Calculated properties

Calculations on the reaction O(surface) + 2 HCl(g) → 2 Cl(surface) + H2O(g) on m-WO3(001), clean before modification, with 5.5 O nm⁻² converted to 2 Cl each (1.08 nm² surface cell) with rev-vdW-DF2//r2SCAN+rVV10 (remark: not checked against measurements; a rebuilt layer, which a real surface needn't reach) yield a mean differential reaction energy over the range from zero to this coverage of -0.07 eV and a mean ΔE_rxn from 3.7 nm⁻² up to this coverage of 1.00 eV.
Calculations on the reaction HBr(g) → HBr(surface, split or whole) on otherwise bare amorphous Al2O3 slab carrying 9.9 adsorbed HBr per nm² (1.11 nm² surface cell) with HSE06//r2SCAN+rVV10 (remark: not checked against measurements; a rebuilt layer, which a real surface needn't reach; one patch of a glass that a learned potential made) yield a mean differential reaction energy over the range from zero to this coverage of -0.95 eV and a mean ΔE_rxn from 7.2 nm⁻² up to this coverage of -0.46 eV.
With rev-vdW-DF2//r2SCAN+rVV10, we obtain for the reaction HCl(g) → HCl(surface, split or whole) on hydroxylated monoclinic ZrO2(-111), with 4.5 bridging OH per nm², after adsorbing 0.8 HCl per nm² (1.33 nm² cell) (remark: not checked against measurements; a rebuilt layer, which a real surface needn't reach) a mean differential reaction energy over the range from zero to this coverage of -1.71 eV.
With r2SCAN+rVV10, we obtain for the reaction O(surface) + 1/2 S2(g) → S(surface) + 1/2 O2(g) on initially bare bixbyite Y2O3(111) after replacing 3.1 O per nm² with S (1.94 nm² surface cell) (remark: not checked against measurements) a mean differential reaction energy over the range from zero to this coverage of 1.59 eV.
Calculations on the reaction HCl(g) → HCl(surface, split or whole) on TiO2-terminated tetragonal SrTiO3 (001), originally clean, after adsorbing 7.4 HCl per square nanometre (1.21 nm² surface cell) with r2SCAN+rVV10 (remark: not checked against measurements; a rebuilt layer, which a real surface needn't reach) yield a mean differential reaction energy over the range from zero to this coverage of -1.55 eV and a mean ΔE_rxn from 5.0 nm⁻² up to this coverage of -1.15 eV.
With r2SCAN+rVV10, we obtain for the reaction 1/2 O2(g) → O(surface) on O/CoSi2(111) (Si-Co-Si trilayer termination) at 24.6 O nm⁻², from the clean surface (1.10 nm² surface cell) (remark: not checked against measurements; a rebuilt layer, which a real surface needn't reach; the slab may be too thin) a mean differential reaction energy over the range from zero to this coverage of -4.19 eV and a mean ΔE_rxn from 16.4 nm⁻² up to this coverage of -4.06 eV.
With HSE06//r2SCAN+rVV10, we obtain for the reaction O(surface) + 1/2 S2(g) → S(surface) + 1/2 O2(g) on initially bare rutile TiO2(110), after replacing 0.9 O per nm² by S (1.15 nm² cell) (remark: not checked against measurements; sensitive to the slab's thickness) a mean differential reaction energy over the range from zero to this coverage of 2.37 eV.
Calculations on the reaction N(g) → N(surface) on bare Ir(100) following nitrogen adsorption, 0.9 × 10¹⁴ cm⁻² N added (1.18 nm² surface cell) with RPBE//r2SCAN+rVV10 (remark: r2SCAN+rVV10 missed its lab check) yield a mean differential reaction energy over the range from zero to this coverage of -4.86 eV.